Computed values

4H-SiC (P6$_{3}$mc, #186), $\mathrm{Pd_{Si}}$ center, polytype 4H, site Si_h, q = +2, N$_{def}$ = 1E20 cm^-3, carrier scattering excluded
functional: HSE06 (partly with r²SCAN force constants) + T-matrix and Boltzmann transport
remark: the same calculation in r2SCAN missed its lab check on dopants that give free carriers; the defect's scattering is probably a little low; from a small supercell, whose images affect the defect strongly
mean defect-induced phonon scattering rate at 2 THz: 1.1 ns⁻¹
mean defect-induced phonon scattering rate at 3 THz: 14 ns⁻¹
mean defect-induced phonon scattering rate at 4 THz: 450 ns⁻¹
mean defect-induced phonon scattering rate at 6 THz: 78 ns⁻¹
mean defect-induced phonon scattering rate at 8 THz: 72 ns⁻¹
mean defect-induced phonon scattering rate at 12 THz: 100 ns⁻¹

C (Fd-3m), Ru on C's site, charge +1, 1 unpaired electron, no free-carrier scattering, 1e20 defects/cm³
functional: r²SCAN + T-matrix and Boltzmann transport
remark: this method missed its lab check on dopants that give free carriers; leaves out scattering by the defect's spin or reorientation; rough, as its electronic state depends on the k-points; sensitive to a small gap between the defect's levels
mean defect-induced phonon scattering rate at 4 THz: 11 ns⁻¹
mean defect-induced phonon scattering rate at 6 THz: 1100 ns⁻¹
mean defect-induced phonon scattering rate at 8 THz: 68 ns⁻¹
mean defect-induced phonon scattering rate at 12 THz: 80 ns⁻¹
mean defect-induced phonon scattering rate at 16 THz: 140 ns⁻¹
mean defect-induced phonon scattering rate at 24 THz: 120 ns⁻¹